According to r²SCAN, tetragonal SnIn2ZnP4 (space group #121) has a powder d_eff of 68.7 pm/V, a maximum SHG coefficient d for parallel pump and harmonic polarizations of 93.8 pm/V and a Miller coefficient of 0.090 pm/V.
According to r²SCAN, tetragonal ordered MgSn0.5Ge0.5P2 (space group #82) has a powder d_eff of 50.1 pm/V, a maximum SHG coefficient d for parallel pump and harmonic polarizations of 68.5 pm/V and a Miller coefficient of 0.131 pm/V.
According to r²SCAN, MgZnSe2 (space group R3m) has a powder d_eff of 9.38 pm/V, a maximum SHG coefficient d for parallel pump and harmonic polarizations of 13.8 pm/V and a Miller coefficient of 0.121 pm/V.
According to r²SCAN, CaAsP (space group C2) has a powder d_eff of 60.3 pm/V, a maximum SHG coefficient d for parallel pump and harmonic polarizations of 108 pm/V and a Miller coefficient of 0.046 pm/V.
According to r²SCAN, defect chalcopyrite Al2HgTe4 has a powder d_eff of 64.2 pm/V, a maximum SHG coefficient d for parallel pump and harmonic polarizations of 87.7 pm/V and a Miller coefficient of 0.166 pm/V.
At the r²SCAN level, rhombohedral SnZrCa2O6 (space group #146) shows a powder d_eff of 1.28 pm/V, a maximum SHG coefficient d for parallel pump and harmonic polarizations of 2.39 pm/V and a Miller coefficient of 0.049 pm/V.
According to r²SCAN, monoclinic Ag2SiSe3 (space group #9) has a powder d_eff of 22.8 pm/V, a maximum SHG coefficient d for parallel pump and harmonic polarizations of 35.5 pm/V and a Miller coefficient of 0.076 pm/V.
According to r²SCAN, tetragonal BiGaPt2Zr2 (space group #122) has a powder d_eff of 137 pm/V, a maximum SHG coefficient d for parallel pump and harmonic polarizations of 188 pm/V and a Miller coefficient of 0.029 pm/V.